Computed values

PBEsol on HSE06 geometries run on hexagonal lanthanum oxide (#164), nearest-neighbor Y_La–V_O pair, charge +1, spin 1/2, on the O site with 6 La at a mean 2.73 Å, about Cs symmetry, nucleus: La with 7 O at 2.35 to 2.75 Å, 3.82 Å from the atom with the most spin (remark: the isotropic part lacks core polarization) finished: isotropic part of the ¹³⁹La hyperfine tensor = 13.7 MHz, ¹³⁹La dipolar hyperfine term A_dip (A∥ = A_iso + 2A_dip) = 0.15 MHz